DFT results

BiSbTe3, neutral point defect V_Te (next to 3 Bi and 3 Sb) in a sheet, 35-atom cell, from the pure elements by PET-OMat-S+D3(BJ) (machine-learned potential) -> defect formation energy 2.0 eV
monoclinic tungsten trioxide in P2_1/c, #14, neutral point defect V_O (site 1 of 6), 32-atom cell, O-rich by DFT (r2SCAN) (remark: doubtful: it includes the strain energy of another functional's geometry) -> defect formation energy 4.8 eV
L12 Ru3Nb in Pm-3m, #221, neutral point defect H_i, 32-atom cell, Ru-rich by SevenNet-0 (machine-learned potential) -> defect formation energy -0.3 eV
β-NaS in P63/mmc, neutral Na vacancy (site 2 of 2), 32-atom cell, S-rich by LAK (remark: doubtful: it includes the strain energy of another functional's geometry) -> defect formation energy 0.6 eV
SrRuBi2 in C2/m, neutral Bi vacancy (8-fold site), 32-atom cell, from the pure elements by DFT (r2SCAN) (remark: doubtful: it includes the strain energy of another functional's geometry) -> defect formation energy 0.8 eV
SnSi7 in P3m1, neutral Sn vacancy, 32-atom cell, Si-rich by SevenNet-0 (machine-learned potential) -> defect formation energy 1.9 eV
Rh2Ba in Fd-3m, #227, neutral point defect V_Rh, 24-atom cell, Ba-rich by PET-OMat-S (machine-learned potential) -> defect formation energy 0.5 eV
gamma-germanium nitride in Fd-3m, #227, neutral point defect V_Ge (6-fold site), 28-atom cell, Ge-rich by MACE-MPA-0 (machine-learned potential) -> defect formation energy 6.3 eV
Ga3P2As in P3m1, #156, neutral point defect V_Ga (next to 1 As and 3 P), 24-atom cell, from the pure elements by PBE+D3(BJ) (remark: doubtful: it includes the strain energy of another functional's geometry) -> defect formation energy 3.7 eV
Ta3V3B4 in P2/m, neutral V vacancy (6-fold site), 30-atom cell, from the pure elements by PET-OMAD-S (machine-learned potential) -> defect formation energy 4.9 eV
Al10AgCuNb2Ta2 in I4/mmm, #139, neutral point defect V_Nb, 32-atom cell, from the pure elements by PET-MAD-S 1.6 (machine-learned potential) -> defect formation energy 2.4 eV
ordered W0.5Mo0.5SSe in Pm, #6, neutral point defect V_Mo (site 2 of 2), 24-atom cell, from the pure elements by r2SCAN+rVV10+SOC (remark: doubtful: it includes the strain energy of another functional's geometry) -> defect formation energy 5.8 eV
GaAl3O6 in R3, neutral Al vacancy (site 1 of 3), 40-atom cell, from the pure elements by SevenNet-0 (machine-learned potential) -> defect formation energy 11.4 eV
AlBiSc2O6 in R3, #146, neutral point defect V_Bi, 40-atom cell, from the pure elements by DFT-PBE -> defect formation energy 3.4 eV
PtRu2 in R32, #155, neutral point defect Ru_Pt, 24-atom cell, Pt-rich by DFT-PBE (remark: doubtful: it includes the strain energy of another functional's geometry) -> defect formation energy -0.5 eV
hafnium diselenide in P-3m1, #164, neutral point defect H_i, under -1.5% of biaxial strain in the (0001) plane, 27-atom cell, Hf-rich by PBE+D3(BJ) -> defect formation energy 1.0 eV
β-silicon nitride in P6_3/m, #176, neutral point defect N_i, 28-atom cell, Si-rich by DFT-PBE (remark: doubtful: it includes the strain energy of another functional's geometry) -> defect formation energy 7.3 eV
ordered AuCl0.5Br0.5 in I4_1md, #109, neutral point defect Cl_Br, under -2.4% of biaxial strain in the (001) plane, 32-atom cell, from the pure elements by PBEsol+D3(BJ) (remark: doubtful: it includes the strain energy of another functional's geometry) -> defect formation energy 0.1 eV
bismuth tellurochloride in P6_3mc, #186, neutral point defect Bi_i, under -1% of biaxial strain in the (0001) plane (on the ordered crystal's own axes), 24-atom cell, from the pure elements by PBEsol+D3 (remark: doubtful: it includes the strain energy of another functional's geometry) -> defect formation energy 1.5 eV
ScSb3Se4Te2 in Cm, #8, neutral point defect V_Se (next to 3 Sb and 3 Sc), 30-atom cell, from the pure elements by PBE+D3(BJ) -> defect formation energy 2.6 eV
CsKBrI in Pmm2, neutral Br vacancy, under +1% of biaxial strain in the (100) plane (on the ordered crystal's own axes), 32-atom cell, from the pure elements by PET-OMat-S (machine-learned potential) -> defect formation energy 3.4 eV
Ga2InSbAs2 in P3m1, #156, neutral point defect V_Sb, 24-atom cell, from the pure elements by MACE-MPA-0 (machine-learned potential) -> defect formation energy 2.2 eV
ordered Sc0.5In0.125Al0.375N in C2/m, #12, neutral point defect H_i, 48-atom cell, from the pure elements by SevenNet-l3i5 (machine-learned potential) -> defect formation energy 0.7 eV
GaAl7N8 in Pmm2, neutral Al vacancy (site 4 of 5), 32-atom cell, from the pure elements by MACE-MPA-0 (machine-learned potential) -> defect formation energy 8.3 eV